r²SCAN gives Vac<sub>Si</sub>-mediated As<sub>Si</sub> diffusion in 4H-silicon carbide (P6<sub>3</sub>mc, #186) (path: the lowest for long-range travel within one plane, charge -2) (remark: a rival form or path lies close; not checked against measurements) a migration volume (positive if pressure raises the barrier) of -1.7 Å³.

r²SCAN gives interstitial Ag diffusion in diamond-cubic germanium (Fd-3m, #227) (path: the lowest for long-range travel, charge +1) (remark: this method missed its lab check) a migration volume (positive if pressure raises the barrier) of 3.3 Å³, a slope of the migration barrier with tensile biaxial strain in the (001) plane of -19 meV/%, a slope of the migration barrier with tensile strain under uniaxial stress along [110] (minimum over orientations) of -25 meV/% and a slope of the migration barrier with tensile strain under uniaxial stress along [110] (maximum over orientations) of 6 meV/%.

r²SCAN predicts that Vac<sub>Cu</sub>-mediated Zr<sub>Cu</sub> diffusion in fcc copper (path: the lowest for long-range travel) (remark: the same calculation in PBEsol missed its lab check) has a migration volume (positive if pressure raises the barrier) of 2.6 Å³, a slope of the migration barrier with tensile biaxial strain in the (111) plane (minimum over orientations) of -50 meV/%, a slope of the migration barrier with tensile biaxial strain in the (111) plane (maximum over orientations) of -19 meV/%, a slope of the migration barrier with tensile strain under uniaxial stress along [100] (minimum over orientations) of -63 meV/% and a slope of the migration barrier with tensile strain under uniaxial stress along [100] (maximum over orientations) of 50 meV/%.

r²SCAN gives Vac<sub>Al</sub>-mediated Si<sub>Al</sub> diffusion in θ-alumina (C2/m, #12) (path: the lowest for long-range travel along one line, charge -2) (remark: a rival form or path lies close; not checked against measurements) a migration volume (positive if pressure raises the barrier) of 1.4 Å³, a slope of the migration barrier with tensile biaxial strain in the (001) plane of -166 meV/% and a slope of the migration barrier with tensile strain under uniaxial stress along [100] of 53 meV/%.

HSE gives B migration by the interstitial mechanism in C (Fd-3m) (path: the lowest for long-range travel, charge -1) (remark: the same calculation in r2SCAN missed its lab check) a migration volume (positive if pressure raises the barrier) of -0.7 Å³, a slope of the migration barrier with tensile biaxial strain in the (001) plane (minimum over orientations) of -249 meV/%, a slope of the migration barrier with tensile biaxial strain in the (001) plane (maximum over orientations) of 244 meV/%, a slope of the migration barrier with tensile strain under uniaxial stress along [110] (minimum over orientations) of -150 meV/% and a slope of the migration barrier with tensile strain under uniaxial stress along [110] (maximum over orientations) of 203 meV/%.

GGA-PBEsol predicts that Vac<sub>Al</sub>-mediated Ga<sub>Al</sub> diffusion in wurtzite aluminum nitride (path: the lowest for long-range travel within one plane, charge -3) (remark: a rival form or path lies close; not checked against measurements) has a migration volume (positive if pressure raises the barrier) of -2.9 Å³, a slope of the migration barrier with tensile biaxial strain in the (001) plane of 119 meV/%, a slope of the migration barrier with tensile strain under uniaxial stress along [100] (minimum over orientations) of -11 meV/% and a slope of the migration barrier with tensile strain under uniaxial stress along [100] (maximum over orientations) of 143 meV/%.

GGA-PBEsol predicts that Vac<sub>Ti</sub>-mediated Al<sub>Ti</sub> diffusion in α-titanium (path: the lowest for long-range travel within one plane) (remark: a rival form or path lies close; this method missed its lab check) has a migration volume (positive if pressure raises the barrier) of 1.1 Å³, a slope of the migration barrier with tensile biaxial strain in the (001) plane of -44 meV/%, a slope of the migration barrier with tensile strain under uniaxial stress along [100] (minimum over orientations) of -63 meV/% and a slope of the migration barrier with tensile strain under uniaxial stress along [100] (maximum over orientations) of 88 meV/%.

r²SCAN predicts that H migration by the interstitial mechanism in W (Im-3m) (path: the lowest for long-range travel) (remark: the same calculation in PBEsol missed its lab check) has a migration volume (positive if pressure raises the barrier) of 0.1 Å³, a slope of the migration barrier with tensile biaxial strain in the (110) plane (minimum over orientations) of -51 meV/%, a slope of the migration barrier with tensile biaxial strain in the (110) plane (maximum over orientations) of 8 meV/%, a slope of the migration barrier with tensile strain under uniaxial stress along [100] (minimum over orientations) of -32 meV/% and a slope of the migration barrier with tensile strain under uniaxial stress along [100] (maximum over orientations) of 14 meV/%.